DFT results

With r2SCAN+rVV10, we obtain for MoLiO₃ (R3c) a shear modulus of 102 GPa and a Young's modulus E of 249 GPa. Calculations on NaN3 (C2/m) with r2SCAN yield a shear modulus of 10 GPa and a Young's modulus E of 27 GPa. With r2SCAN, we obtain for Lu₃Tm₅O₁₂ (R3̄) a shear modulus of 75 GPa and a Young's modulus E of 195 GPa. With r2SCAN+U+rVV10, we obtain for CuLiO₂ (R3̄m) a shear modulus of 85 GPa and a Young's modulus E of 211 GPa. Calculations on Sc3O4 (Fd-3m) with r2SCAN yield a shear modulus of 59 GPa and a Young's modulus E of 158 GPa. With r2SCAN+rVV10, we obtain for huntite-type YAl₃B₄O₁₂ a shear modulus of 92 GPa and a Young's modulus E of 240 GPa. With r2SCAN+rVV10, we obtain for SnGeSb₂Te₂ (P3m1) a shear modulus of 23 GPa and a Young's modulus E of 55 GPa. With r2SCAN+rVV10, we obtain for Sc₂AgLiS₄ (Imma) a shear modulus of 35 GPa and a Young's modulus E of 91 GPa. With r2SCAN, we obtain for FeDyB₄ (P2/m) a shear modulus of 194 GPa and a Young's modulus E of 442 GPa. With r2SCAN, we obtain for Al₂Zn₂Y₃Si₄As (R3m) a shear modulus of 49 GPa and a Young's modulus E of 123 GPa. Calculations on PtGe2S2 (R-3) with r2SCAN+rVV10 yield a shear modulus of 58 GPa and a Young's modulus E of 141 GPa. Calculations on Hf₆LiN₈ (Fm3̄m) with r2SCAN yield a shear modulus of 185 GPa and a Young's modulus E of 448 GPa. With r2SCAN, we obtain for Nb₂TaTi (Fm3̄m) a shear modulus of 24 GPa and a Young's modulus E of 68 GPa. Calculations on SnTiO₄ (Cmmm) with r2SCAN yield a shear modulus of 109 GPa and a Young's modulus E of 280 GPa. Calculations on IrRhTaYSb₂ (I2₁2₁2₁) with r2SCAN yield a shear modulus of 67 GPa and a Young's modulus E of 175 GPa. With r2SCAN, we obtain for AuCs₃Si₄ (Pmmn) a shear modulus of 11 GPa and a Young's modulus E of 27 GPa. Calculations on Tl2Ni2O7 (Fd-3m) with r2SCAN+U yield a shear modulus of 99 GPa and a Young's modulus E of 256 GPa. With r2SCAN+rVV10, we obtain for Be₃TeS₂ (Cmc2₁) a shear modulus of 58 GPa and a Young's modulus E of 142 GPa. Calculations on Mg₂SeS (Pna2₁) with r2SCAN yield a shear modulus of 19 GPa and a Young's modulus E of 51 GPa. Calculations on Th₃CrLu₂O₁₂ (P4̄2m) with r2SCAN yield a shear modulus of 57 GPa and a Young's modulus E of 155 GPa. Calculations on SrAlNbO5 (C2/c) with r2SCAN yield a shear modulus of 61 GPa and a Young's modulus E of 158 GPa. With r2SCAN, we obtain for delafossite RhCuO₂ (R3̄m) a shear modulus of 49 GPa and a Young's modulus E of 134 GPa. With r2SCAN, we obtain for YTcB2 (Pnma) a shear modulus of 129 GPa and a Young's modulus E of 316 GPa. Calculations on Ba4IrO6 (R-3c) with r2SCAN yield a shear modulus of 38 GPa and a Young's modulus E of 99 GPa. With r2SCAN+rVV10, we obtain for CuLiAs₃P (P2₁) a shear modulus of 31 GPa and a Young's modulus E of 81 GPa. Calculations on ZrAsTe (P4/nmm) with r2SCAN+D4 yield a shear modulus of 27 GPa and a Young's modulus E of 67 GPa. With r2SCAN+rVV10, we obtain for VTaCu₂Ag₂Cs₂Te₈ (P2) a shear modulus of 10 GPa and a Young's modulus E of 25 GPa. With r2SCAN+rVV10, we obtain for In₃Te₄ (R3̄m) a shear modulus of 17 GPa and a Young's modulus E of 43 GPa. With r2SCAN+rVV10, we obtain for ZrRaSe₃ (P6₃cm) a shear modulus of 18 GPa and a Young's modulus E of 46 GPa. Calculations on Zr₃Sc₂N₆ (C2/m) with r2SCAN yield a shear modulus of 130 GPa and a Young's modulus E of 319 GPa. With r2SCAN, we obtain for tetragonal CsN3 (I4/mcm) a shear modulus of 6 GPa and a Young's modulus E of 17 GPa. With r2SCAN, we obtain for AlSc₃Mg₂S₈ (R3̄m) a shear modulus of 31 GPa and a Young's modulus E of 81 GPa.